Calculated properties

According to DD-r²SCANH with spin-orbit coupling, SrBi<sub>2</sub>O<sub>6</sub> (P6<sub>3</sub>/mcm, No. 193) has a calculated band gap of 3.61 eV. As measured, SrBi2O6 (PbSb2O6 type, P-31m) has a band gap of 1.93 eV.

According to HSE06 hybrid DFT, LiZrPdAl (F-43m, No. 216) has a calculated band gap of 1.10 eV.